Computed values

GGA-PBEsol predicts that Ca3Ni8In in R3m has a density of electronic states g(E) within roughly 0.4 eV on either side of the Fermi level of 0.869 states/eV per atom.

r2SCAN+D3(BJ)-ATM predicts that Nb5Se4 in I4/m has a density of electronic states g(E) within roughly 0.4 eV on either side of the Fermi level of 0.510 states/eV per atom.

SOGGA gives a neutral Ta interstitial (Ta_i) in TaNiTe2 in Pmna, orthorhombic (32-atom host supercell) a density of electronic states g(E) within roughly 0.4 eV on either side of the Fermi level of 0.479 states/eV per atom.

HSE06 hybrid DFT predicts that a neutral Pt vacancy (site 2 of 3) in Pt5Cu7 in C2/m (36-atom cell) has a density of electronic states g(E) within roughly 0.4 eV on either side of the Fermi level of 0.347 states/eV per atom.

r2SCAN meta-GGA gives substitutional Sn on the In site (Sn_In) in NiCu2In in P4/mmm, tetragonal (1 out of 8) a density of electronic states g(E) within roughly 0.4 eV on either side of the Fermi level of 0.438 states/eV per atom.

GGA-PBEsol gives a neutral P-on-Hf antisite in HfZr3P4 in Pm-3m (32-atom cell) a density of electronic states g(E) within roughly 0.4 eV on either side of the Fermi level of 0.447 states/eV per atom.

r2SCAN+SOC gives substitutional W on the Al site (W_Al) in purple plague (AuAl2) (1 out of 16) a density of electronic states g(E) within roughly 0.4 eV on either side of the Fermi level of 0.254 states/eV per atom.

r2SCAN meta-GGA gives Ca2Au2PSb in P3m1, trigonal (remark: doubtful) a density of electronic states g(E) within roughly 0.4 eV on either side of the Fermi level of 0.237 states/eV per atom.

DFT-LDA gives a neutral vacancy on the N sublattice (V_N) (site 3 of 3) in In4N3P in P3m1, trigonal (32-atom host supercell) a density of electronic states g(E) within roughly 0.4 eV on either side of the Fermi level of 0.148 states/eV per atom.

WC gives substitutional Hf on the Mo site (Hf_Mo) in A15 trimolybdenum silicide in Pm-3n, cubic (16.7% Hf substitution) a density of electronic states g(E) within roughly 0.4 eV on either side of the Fermi level of 0.472 states/eV per atom.

r2SCAN-L gives substitutional Ni on the Cu site (Ni_Cu) in Heusler TiCu2Al (1 out of 16) a density of electronic states g(E) within roughly 0.4 eV on either side of the Fermi level of 0.424 states/eV per atom.

mBEEF predicts that Y8Ge3TeSe4 in R-3m has a density of electronic states g(E) within roughly 0.4 eV on either side of the Fermi level of 0.245 states/eV per atom.

BEEF-vdW gives substitutional Pd on the Rh site (Pd_Rh) in NbRh in P4/mmm, tetragonal (12.5% Pd substitution) a density of electronic states g(E) within roughly 0.4 eV on either side of the Fermi level of 0.863 states/eV per atom.

MS-PBEl gives substitutional P on the N site (P_N) (site 5 of 7) in Hf3Zr3TiN7 in I4mm, tetragonal (14.3% P substitution) a density of electronic states g(E) within roughly 0.4 eV on either side of the Fermi level of 0.344 states/eV per atom.

GGA-PBEsol gives a neutral Au vacancy (next to 4 Ag and 8 Au) in Au3Ag2 in P4/m (30-atom cell) a density of electronic states g(E) within roughly 0.4 eV on either side of the Fermi level of 0.258 states/eV per atom.

rev-vdW-DF2 predicts that an isolated sheet of Hf2TiTe6 (remark: doubtful) has a density of electronic states g(E) within roughly 0.4 eV on either side of the Fermi level of 0.330 states/eV per atom.

HSE06 hybrid DFT predicts that substitutional Zr on the Ti site (Zr_Ti) (site 2 of 2) in Ti3NTe in Cmcm, orthorhombic (1 out of 18) has a density of electronic states g(E) within roughly 0.4 eV on either side of the Fermi level of 0.510 states/eV per atom.

BLYP predicts that LaPd4ZnAl2 in R-3m, rhombohedral has a density of electronic states g(E) within roughly 0.4 eV on either side of the Fermi level of 0.460 states/eV per atom.

GGA-PBEsol gives substitutional W on the Mo site (W_Mo) (site 2 of 2) in V5Mo3 in P4/mmm, tetragonal (1 out of 12) a density of electronic states g(E) within roughly 0.4 eV on either side of the Fermi level of 1.077 states/eV per atom.

HSE06 hybrid DFT gives Tl5AgO2S in P4/mmm, tetragonal a density of electronic states g(E) within roughly 0.4 eV on either side of the Fermi level of 0.073 states/eV per atom.

TASK predicts that Sc substituting for Ca in CaMgSb in I4/mmm (1 in 18) has a density of electronic states g(E) within roughly 0.4 eV on either side of the Fermi level of 0.135 states/eV per atom.

r2SCAN meta-GGA gives Hf3Nb3Si2 in R-3, rhombohedral a density of electronic states g(E) within roughly 0.4 eV on either side of the Fermi level of 0.930 states/eV per atom.

vdW-DF gives NaHf3O6 in Cm a density of electronic states g(E) within roughly 0.4 eV on either side of the Fermi level of 0.312 states/eV per atom.

BEEF-vdW gives Au3In4Sb2 in P3m1 a density of electronic states g(E) within roughly 0.4 eV on either side of the Fermi level of 0.357 states/eV per atom.

GGA-PBEsol gives a neutral vacancy on the Cd sublattice (V_Cd) (site 2 of 2) in Cd4SnS5 in I4/mmm, tetragonal (50-atom host supercell) a density of electronic states g(E) within roughly 0.4 eV on either side of the Fermi level of 0.137 states/eV per atom.

vdW-DF2 predicts that substitutional I on the Te site (I_Te) in Ni2AgTe3 in P-3m1, trigonal (1 out of 18) has a density of electronic states g(E) within roughly 0.4 eV on either side of the Fermi level of 0.320 states/eV per atom.

rev-vdW-DF2 predicts that a neutral vacancy on the In sublattice (V_In) in Nb4InGaC2 in P-6m2, hexagonal (32-atom host supercell) has a density of electronic states g(E) within roughly 0.4 eV on either side of the Fermi level of 0.465 states/eV per atom.

r2SCAN meta-GGA predicts that TaNbW2 in P4/mmm has a density of electronic states g(E) within roughly 0.4 eV on either side of the Fermi level of 0.742 states/eV per atom.

r2SCAN meta-GGA gives BaCd in Pmma, orthorhombic a density of electronic states g(E) within roughly 0.4 eV on either side of the Fermi level of 0.826 states/eV per atom, a VRH shear modulus G of 13.53 GPa, an E_VRH of 33.74 GPa, a Poisson's ratio νH in the Hill approximation of 0.247, an aggregate compressional wave velocity VP of 2.715 km/s and a S-wave velocity of the polycrystalline material of 1.575 km/s.

r2SCAN+D3(BJ)+SOC gives neutral B at an interstitial site (B_i) in Pd3AuP8 in R-3, rhombohedral (24-atom host supercell) a density of electronic states g(E) within roughly 0.4 eV on either side of the Fermi level of 0.337 states/eV per atom.

r2SCAN meta-GGA gives V2Ga3 in P-1, triclinic a density of electronic states g(E) within roughly 0.4 eV on either side of the Fermi level of 0.433 states/eV per atom.

r2SCAN+SOC gives substitutional Rh on the Sn site (Rh_Sn) in Au5Sn in R32, rhombohedral (1 out of 4) a density of electronic states g(E) within roughly 0.4 eV on either side of the Fermi level of 0.373 states/eV per atom.